Computed values

rev-vdW-DF2//r²SCAN+rVV10 predicts that the etch step (*Si)3SiH + HCl(g) → (*Si)3SiCl + H2(g) (HCl replacing H) on H-terminated Si(111) with one H per top-layer Si atom (1.15 nm² cell) (remark: not checked against measurements) has an energy of adsorption before the reaction step (negative if bound) of -0.13 eV, an energy change of reaction, separated reactants to products after desorption of -0.88 eV, an energy of reaction from the isolated reactants to the adsorbed products, without desorption of -0.93 eV and a product desorption energy of 0.04 eV.

RPBE//r²SCAN+rVV10 predicts that the reaction O-SiMe3* + InMe3 → O-InMe2* + SiMe4 (inhibitor's displacement; following O-H* + SiMe3(NMe2) → O-SiMe3* + HNMe2; the grafted Si is bonded to one O of the surface) on α-cristobalite SiO2(101) with 4.9 single silanols per nm² (1.63 nm² cell) (remark: not checked against measurements) has an energy of adsorption before reaction, with negative values for bound states of 0.14 eV, an energy change on going from the separated reactants to the separated products of -0.09 eV, an energy of reaction from isolated reactants to adsorbed products, before any product desorbs of 0.24 eV and a desorption energy of the gaseous product of -0.33 eV.

HSE06-D3(BJ)//r²SCAN+rVV10 predicts that the etch step *Hf + *OH + HBr(g) → *Hf-Br + H2O(g) (HBr turning OH into H2O) on hydroxylated m-HfO2(001) (7.6 bridging OH nm⁻²) (1.06 nm² cell) (remark: not checked against measurements) has an energy of adsorption before the reaction step (negative if bound) of -0.44 eV and an energy change of reaction, separated reactants to products after desorption of -0.07 eV.

HSE06-D3(BJ)//r²SCAN+rVV10 with a CCSD(T) cluster correction gives the reaction SiH3CH3(g) → SiH2CH3* + H* (dissociative adsorption) at two bonded surface atoms (bare Ge and bare Ge) on Si(110) surface with all other surface sites capped by H (1.25 nm² cell) (remark: not checked against measurements) an energy of adsorption before reaction, with negative values for bound states of -0.44 eV and an E(product) − E(separated reactants) of -1.89 eV.

RPBE//r²SCAN+rVV10 predicts that the reaction O-SiMe3* + H2O → O-H* + SiMe3(OH) (inhibitor's displacement; following O-H* + SiMe3(NMe2) → O-SiMe3* + HNMe2; the grafted Si is bonded to one O of the surface) on hydroxylated α-Al2O3(0001), with 15.3 bridging OH per nm² (1.37 nm² cell) (remark: not checked against measurements) has an energy of adsorption before reaction, with negative values for bound states of -0.18 eV and an energy change from the separated reactants to the separated products, at the energetically preferred site found of -0.85 eV.